Simulation summary

At the finite-field PBEsol level, those unreacted Si-H bonds that were held in place (8 per cell) around the step SiH2Cl2(g) → SiH2Cl* + Cl* (at two bonded surface atoms (bare Si and bare Si)) on otherwise H-covered Si(110) (1.3 nm² cell) (remark: not checked against measurements; the product may have lower forms; each bond is taken as a local mode) shows a summed infrared intensity of their stretches (after the step, field normal to the surface) of 35 km/mol. According to finite-field PBEsol, those unreacted O-H bonds that were held in place (4 per cell) around the step O-H* + AlMe3 → O-AlMe2* + CH4 on hydroxylated (1̄11) surface of monoclinic HfO₂ with 2.3 terminal OH/nm² and 2.3 bridging OH/nm² (1.3 nm² surface cell) (remark: not checked against measurements; each bond is taken as a local mode) has a summed infrared intensity of their stretches (before the step, field normal to the surface) of 104 km/mol. At the finite-field PBEsol level, those unreacted O-H bonds that were held in place (2 per cell) around the step O-H* + HfCl4 → O-HfCl3* + HCl on hydroxylated α-Al₂O₃(11̄02) surface with 4.1 terminal and 4.1 bridging OH groups per nm² (1.2 nm² surface cell) (remark: not checked against measurements; each bond is taken as a local mode) shows a summed infrared intensity of their stretches (before the step, field normal to the surface) of 194 km/mol. According to finite-field PBEsol, those unreacted O-H bonds that were held in place (6 per cell) around the step O-H* + HfCl4 → O-HfCl3* + HCl on hydroxylated MgO(111), with 13.1 bridging OH per nm² (0.9 nm² surface cell) (remark: not checked against measurements; the product may have lower forms; each bond is taken as a local mode) has a summed infrared intensity of their stretches (after the step, field normal to the surface) of 51 km/mol. At the finite-field PBEsol level, those unreacted N-H bonds that were held in place (18 per cell) around the step N-HfCl2(NH2)* + NH3 → N-HfCl(NH2)2* + HCl (earlier: HfCl4 binds at N-H and loses Cl as HCl, then NH3 replaces the grafted group's Cl with NH2, releasing HCl) on β-Si₃N₄(0001) covered with NH₂ (6.0 nm⁻²) and NH (6.0 nm⁻²) (1.5 nm² surface cell) (remark: not checked against measurements; the product may have lower forms; each bond is taken as a local mode) shows a summed infrared intensity of their stretches (after the step, field normal to the surface) of 194 km/mol.